Simulation summary

Within r2SCAN+rVV10, a freestanding (110)-oriented tetragonal HfO2 (P42/nmc) thin film with a thickness of 8 cation layers (hkl in the 3.6 × 3.6 × 5.2 Å cell setting, 2 H2O/26 Å² adsorbed on each face) (remark: not checked against measurements; it may have no barrier to the lower form; only metastable) is found to have an interlayer spacing between cation layers 1 and 2 (numbered from the surface, averaged over both faces) of 2.521 Å, an interlayer spacing between cation layers 2 and 3 (numbered from the surface, averaged over both faces) of 2.516 Å, an interlayer spacing between cation layers 3 and 4 (numbered from the surface, averaged over both faces) of 2.522 Å and an interlayer spacing between cation layers 4 and 5 (numbered from the surface, averaged over both faces) of 2.520 Å.
a freestanding (011)-oriented ZrO2 thin film 8 cation layers thick, cut from the ferroelectric orthorhombic Pca2_1 phase (polar axis along c, 3 HF adsorbed on each surface per 38 Å² cell) was studied in r2SCAN+rVV10 (remark: not checked against measurements), where its interplanar spacing of cation planes 1 and 2, indexed from the surface the polarization points toward equals 1.675 Å, its interplanar spacing of cation planes 2 and 3, indexed from the surface the polarization points toward equals 1.834 Å, its interplanar spacing of cation planes 3 and 4, indexed from the surface the polarization points toward equals 1.805 Å, its interplanar spacing of cation planes 4 and 5, indexed from the surface the polarization points toward equals 1.821 Å, its interplanar spacing of cation planes 5 and 6, indexed from the surface the polarization points toward equals 1.788 Å and its interplanar spacing of cation planes 6 and 7, indexed from the surface the polarization points toward equals 1.809 Å.
an M-phase (P21/c) Hf0.5Zr0.5O2 (110) film with 8 layers of metal ions and vacuum on both sides (Hf and Zr ordered on alternate planes, bare slab with its in-plane cell relaxed, areas taken before relaxation) was studied in r2SCAN+rVV10 (remark: not checked against measurements), where its interlayer spacing between cation layers 1 and 2 (numbered from the surface, averaged over both faces) equals 1.247 Å, its interlayer spacing between cation layers 2 and 3 (numbered from the surface, averaged over both faces) equals 2.265 Å, its interlayer spacing between cation layers 3 and 4 (numbered from the surface, averaged over both faces) equals 1.433 Å and its interlayer spacing between cation layers 4 and 5 (numbered from the surface, averaged over both faces) equals 2.173 Å.